First-principles data

Calculations on AuSn$_{3}$Sb (P2$_{1}$/c, #14) with r²SCAN yield a volume of 28.0 Å³ per atom.
Calculations on Ga$_\text{Si}$ (site 1 of 4) in HfW$_{2}$TiSi$_{4}$ (Pm, #6) (sublattice concentration 1/16) with HSE yield a density of states within about 0.4 eV of the Fermi level of 0.319 states/eV per atom.
With GGA-PBEsol, we obtain for ordered CuI$_{0.25}$Cl$_{0.75}$ (P$\bar{4}$3m, #215) a longitudinal speed of sound in a polycrystal of 3.875 km/s, a transverse speed of sound in a polycrystal of 1.577 km/s and an elastic Debye temperature of 195.1 K.
With rMS-RPBEl, we obtain for a (100)-oriented surface of BaZn$_{2}$AlSn (I4mm, #107) (film 4.6 angstroms in thickness) (remark: doubtful: it includes the strain energy of another functional's geometry) a surface energy of 0.69 J/m².